When 20 um 4H-Al₃GaN₄ (dopant conc. 4E+15 cm-3) is calculated with Golden-rule ionisation rates on PBE orbitals with energies corrected to HSE06, the hole ionisation threshold energy is 5.83 eV.
When 20 um 3C-C with 4E15/cm3 doping is calculated with Golden-rule ionisation rates on PBE orbitals with energies corrected to HSE06, the hole ionisation threshold energy is 7.74 eV.
We ran VASP (mBJ) on GaN (3C polytype, 10 µm layer, dopant conc. 8E+15 cm⁻³) and found that its hole ionisation threshold energy is 4.04 eV.